Calculated properties

Calculations on the reaction [C4H9S]* + AlMe3 → Me* + [C4H9S]AlMe2* (AlMe3 = trimethylaluminium) at a full inhibitor layer of butanethiol (bound by BuSH → C4H9S* + ½ H2; 6.1 per nm²), less one molecule per cell, on clean (110) facet of W (1.48 nm² surface unit cell) with optB88-vdW//r²SCAN+rVV10 (remark: not checked against measurements; the reference layer relaxed to a lower form) yield a reaction energy (from the separated reactants to the adsorbed products) of -0.27 eV.

With rev-vdW-DF2//r²SCAN+rVV10, we obtain for the reaction Hf(NMe2)4 → C8H23HfN4* + H* (by C-H scission; Hf(NMe2)4 = tetrakis(dimethylamido)hafnium) at a full inhibitor layer of aniline (bound by aniline → C6H6N* + ½ H2; 3.9 per nm²) on clean (100) facet of Cu (1.01 nm² surface unit cell) (remark: not checked against measurements) a transition-state energy (relative to the separated reactants) of 1.21 eV, an activation barrier (from the adsorbed state) of 1.89 eV and a reaction energy (from the separated reactants to the adsorbed products) of 0.40 eV.

Calculations on the reaction O-H* + Mo(cht)(CO)3 → O-Mo(CO)3(cht·H)* (Mo(cht)(CO)3 = tricarbonyl(cycloheptatriene)molybdenum) on OH-covered wurtzite CoO(0001) (5.7 bridging OH/nm²) as a model for the native oxide on Co (1.40 nm² supercell, gas pressure 10 Pa) with transition-state theory on rev-vdW-DF2//r²SCAN+rVV10 (remark: this method missed its lab check on sticking probabilities; includes a rearrangement of the surface; the adsorbed molecule has a nearly broken bond; the product can fall back, so it assumes a further step that takes 1 s; this method nearly closes the oxide's gap; with estimated vibrations) yield a log10 of the net rate per site in s⁻¹, ignoring competing reactions (150 °C) of -10.2, a log10 of the net rate per site in s⁻¹, ignoring competing reactions (250 °C) of -11.1, a log10 of the net rate per site in s⁻¹, ignoring competing reactions (350 °C) of -11.7 and a log10 of the net rate per site in s⁻¹, ignoring competing reactions (450 °C) of -12.1.

Calculations on dicarbonyl(methylcyclopentadienyl)(nitrosyl)molybdenum adsorbed on a full inhibitor layer of acetic acid (bound by AcOH + OH* → C2H3O2* + H2O; 3.4 per nm²) on amorphous SiO₂ with 4.1 OH/nm² (1.45 nm² surface unit cell) with transition-state theory on ωB97M-V//r²SCAN+rVV10 (remark: not checked against measurements; one patch of a glass that a learned potential made; the slab has a lower form; with estimated vibrations) yield a Arrhenius activation energy of molecular desorption (250 °C) of 0.69 eV, a log10 of the rate constant of molecular desorption in s⁻¹ (150 °C) of 9.7, a log10 of the rate constant of molecular desorption in s⁻¹ (250 °C) of 11.3 and a log10 of the rate constant of molecular desorption in s⁻¹ (350 °C) of 12.3.